r2SCAN on HSE06 geometries predicts that a nearest-neighbor Be_B–V_N pair in boron nitride (BN) in F-43m (charge -1, spin 1/2, about Cs symmetry, nucleus: N with 3 B at 1.52 to 1.53 Å and 1 Be at 1.70 Å, 4.06 Å from the atom with the most spin) (remark: in a test radical the isotropic part was over 25% off the all-electron value) has an isotropic part of the nitrogen-14 hyperfine tensor of 3.10 MHz and a dipolar hyperfine coupling T of ¹⁴N (A∥ = A_iso + 2T) of 0.66 MHz.
hybrid DFT (HSE06) gives Fe on Ga's site next to interstitial N in wurtzite GaN in P63mc (charge +2, spin 2, about C1 symmetry, nucleus: N with 1 N at 1.18 Å, 1 Fe at 1.96 Å and 1 Ga at 2.00 Å, part of the defect, 1.96 Å from the atom with the most spin) (remark: may be spin-contaminated) an isotropic part of the nitrogen-14 hyperfine tensor of 3.34 MHz, a dipolar hyperfine coupling T of ¹⁴N (A∥ = A_iso + 2T) of -2.32 MHz, a quadrupolar coupling constant CQ for nitrogen-14 of 4.31 MHz, an asymmetry parameter η of 0.37, a net spin within the atom's Voronoi cell of -0.172 electrons and a s-orbital spin population in the atom's PAW sphere of 0.001 electrons.
hybrid DFT (HSE06) predicts that a nearest-neighbor Ge_Al–V_N pair in wurtzite aluminum nitride (charge -1, spin 1/2, about Cs symmetry, nucleus: N with 4 Al at 1.86 to 1.92 Å, 3.57 Å from the atom with the most spin, mean of 2 alike) (remark: this charge is never the stable one) has an isotropic part of the nitrogen-14 hyperfine tensor of 24.1 MHz, a dipolar hyperfine coupling T of ¹⁴N (A∥ = A_iso + 2T) of 2.78 MHz, a quadrupolar coupling constant CQ for nitrogen-14 of 0.25 MHz, an asymmetry parameter η of 0.71, a net spin within the atom's Voronoi cell of 0.060 electrons and a s-orbital spin population in the atom's PAW sphere of 0.008 electrons.